DFT results

## Cu(NO3)2 in P-1
r2SCAN+rVV10 results
S_vib(50 K): 11.7 J/(mol K)

## FeMgTeO6 in P312
r2SCAN+U results
S_vib(50 K): 6.3 J/(mol K)

## Co2Sr3O4Cl2 in I4/mmm
r2SCAN+U results
S_vib(50 K): 21 J/(mol K)
S_vib(100 K): 86 J/(mol K)
S_vib(200 K): 210 J/(mol K)
S_vib(298 K): 301 J/(mol K)
S_vib(600 K): 481 J/(mol K)
S_vib(1000 K): 618 J/(mol K)